Formula & Case & Theory & Remark & Lower limit of log10 of the uptake rate on Cu(111) over that on nitrided HfO2 (150 °C) & Lower limit of log10 of the uptake rate on Cu(111) over that on nitrided HfO2 (250 °C) & Lower limit of log10 of the uptake rate on Cu(111) over that on nitrided HfO2 (350 °C) & Upper limit of log10 of the uptake rate on Cu(111) over that on nitrided HfO2 (150 °C) & Upper limit of log10 of the uptake rate on Cu(111) over that on nitrided HfO2 (250 °C) & Upper limit of log10 of the uptake rate on Cu(111) over that on nitrided HfO2 (350 °C) \\
\hline
bare Cu(111) versus aminated monoclinic HfO2(001), with 3.8 bridging NH2 and 3.8 bridging OH per nm² & initial uptake of HfCl4 with no inhibitor, precursor partial pressure 10 Pa & transition-state theory on r²SCAN+rVV10 (no better than guessing on published processes) & this method missed its lab check on sticking probabilities; first steps on ideal surfaces, not a film's selectivity; the limits are for a further step that takes 1 s or no time; the slab has a lower form; this approach missed its lab check on selectivity; uptake on nitrided HfO2 may be too high & -3.0 & -5.5 & -7.2 & 0.0 & 0.0 & 0.0 \\